* InAlSe<sub>2</sub>, 2D sheet: PBEsol (remark: doubtful) CBM depth below vacuum 4.36 eV
* tetragonal germanium dioxide, (100) surface plane, 6.6 Å thick layer: HSE06@PBE CBM depth below vacuum 5.65 eV
* 2H-gallium antimonide, (10-10) surface plane, 14.9 Å thick layer: PBEsol CBM depth below vacuum 4.07 eV [experimental value: GaSb (cubic, F-43m): electron affinity 4.06 eV (300 K)]
* monoclinic Cd<sub>2</sub>ZnS<sub>3</sub> (C2), (100) surface plane, 6.0 Å thick layer: r²SCAN+D4 CBM depth below vacuum 3.87 eV
* HgTe, (110) film, about 12 Å thick, with Se for the outermost Te: revTPSS CBM depth below vacuum 4.75 eV
* zinc-blende ZnTe, (110) surface plane, 17.3 Å thick layer: PBE CBM depth below vacuum 3.40 eV [experimental value: ZnTe (zincblende, F-43m): electron affinity 3.53 eV (300 K)]
* monoclinic Ge<sub>2</sub>SiN<sub>4</sub> (P2<sub>1</sub>/m), (010) surface plane, 6.0 Å thick layer: HSE06@PBE CBM depth below vacuum 4.47 eV
* hexagonal lanthanum chloride, (0001) surface plane, 10.8 Å thick layer: HSE06 CBM depth below vacuum 2.12 eV
* rhombohedral antimony (R-3m), (10-11) surface plane, 3.6 Å thick layer: LDA CBM depth below vacuum 4.57 eV
* CdZn<sub>3</sub>S<sub>4</sub>, (11-20) thin film, film thickness ~8 Å, plane indexed on the ordered lattice, O replacing the outermost S atoms: PBE CBM depth below vacuum 4.02 eV
* gallium oxide (Ga<sub>2</sub>O<sub>3</sub>), (0001) thin film, around 9 angstroms thick, outermost gallium swapped out for aluminum: PBE CBM depth below vacuum 3.67 eV
* rock-salt sodium fluoride, (001) surface plane, 13.9 Å thick layer: PBEsol CBM depth below vacuum 1.02 eV